First-principles data

S adsorbed on W(100) (S at 1.2 at./nm², strongest binding site) was studied in RPBE on rescaled rev-vdW-DF2 geometries (remark: the same calculation in rev-vdW-DF2 missed its lab check on pure metals), where its binding energy of S on the surface with respect to gaseous H2S − H2 (negative when exothermic) equals -2.63 eV.

Within RPBE on rescaled rev-vdW-DF2 geometries, atomic S on the Si/Ti-terminated C54-TiSi2(131) surface (axes a < b < c, 1.4 S atoms/nm², most stable site) (remark: the same calculation in rev-vdW-DF2 missed its lab check on pure metals) is found to have a binding energy of S on the surface with respect to gaseous H2S − H2 (negative when exothermic) of -1.90 eV.